Computed values

rVV10 gives a sheet of CrOCl (space group Pmmn) (1 layer) an electron affinity of 5.1 eV.

PBE gives a (001)-oriented Nb<sub>3</sub>N<sub>5</sub> surface (space group Cmcm) (15.5 Å film) an electron affinity of 3.8 eV.

PBE+D3(BJ) gives a sheet of InS (space group R3m) (4 layers) (remark: doubtful) an electron affinity of 4.9 eV.

HSEsol predicts that the (100) surface of In2TeS (space group Pmn21) (6.4 Å film) has an electron affinity of 4.9 eV.

Experiment gives BN (cubic, F-43m) an electron affinity of -0.3 eV. r2SCAN gives a (110)-oriented c-BN surface (6.4 Å film) an electron affinity of 4.0 eV.

r2SCAN gives the (100) surface of TiSnO4 (space group I-4m2) (3.8 Å film) an electron affinity of 4.5 eV.

BLYP predicts that a (11-20)-oriented ScInO<sub>3</sub> surface (space group R3c) (10.8 Å film) has an electron affinity of 4.1 eV.

PBEsol+D3(BJ) predicts that a (010)-oriented Cd<sub>3</sub>SeTe<sub>2</sub> surface (space group Imm2) (6.7 Å film) has an electron affinity of 3.9 eV.

r2SCAN gives a (100)-oriented ScTaO<sub>4</sub> surface (space group Cmmm) (10.0 Å film) an electron affinity of 6.0 eV.

r2SCAN gives a (100)-oriented B<sub>3</sub>NP<sub>2</sub> surface (space group Imm2) (7.5 Å film) an electron affinity of 4.6 eV.

PBE predicts that a (10-10)-oriented In<sub>3</sub>AlGa<sub>2</sub>N<sub>6</sub> surface (space group P31m) (15.2 Å film) has an electron affinity of 4.6 eV.

HSE06@PBE predicts that a (010)-oriented HfGeO<sub>4</sub> surface (space group Cmmm) (6.7 Å film) has an electron affinity of 5.1 eV.

HSE06@PBE predicts that a (101)-oriented rutile GeO<sub>2</sub> surface (7.3 Å film) has an electron affinity of 5.2 eV.

AM05 gives the (010) surface of Sc2In2AlN5 (space group Imm2) (9.1 Å film) an electron affinity of 2.6 eV.

PBE+D3(BJ) gives a sheet of InGaSe<sub>2</sub> (space group P-3m1) (2 layers) an electron affinity of 4.4 eV.

r2SCAN predicts that a (110)-oriented TlAs surface (space group F-43m) (9.0 Å film) has an electron affinity of 4.5 eV.